| Crystal | Space group | Functional | Volume [Å³ per atom] |
|---|---|---|---|
| W3Te2Se4 | Cmcm | DFT-r2SCAN | 23.7 |